When Mo substituting for Re in Cl4NRe (space group I4) (on 1 of 4 sublattice sites) is calculated with rev-vdW-DF2, the net spin moment of the cell is 0.998 μB and the largest spin moment on one atom is 0.153 μB.